Computed values

We ran HSE06+D3 on SiSSe (Pm, No. 6) and found that its density ρ is 3.238 g/cm3 and its mean nearest-neighbour distance is 2.193 angstrom. When SiSSe (phase not stated) is measured, the density is 2.67 g/cm³ (orthorhombic, shock-synthesised, X-ray density). We ran PBEsol on Y2ZnMnO6 (C2/m, No. 12) (antiferromagnetic order between adjacent (010) planes) and found that its density ρ is 5.997 g/cm3 and its mean nearest-neighbour distance is 1.964 angstrom. We ran PBEsol on Pd2Mn (Pnma, No. 62) (remark: not the ground state) and found that its density ρ is 10.32 g/cm3, its mean nearest-neighbour distance is 2.622 angstrom, its unit-cell parameter a is 5.371 angstrom, its lattice parameter b is 4.005 angstrom, its c is 8.011 angstrom and its mean bond length between the Mn site and its 12 nearest neighbours is 2.741 angstrom. We ran r2SCAN on Ta2IrGe2 (P4/mbm, No. 127) and found that its density ρ is 14.49 g/cm3, its mean nearest-neighbour distance is 2.534 angstrom, its unit-cell parameter a is 6.215 angstrom, its c is 4.150 angstrom and its mean bond length between the Ta site and its 15 nearest neighbours is 3.008 angstrom.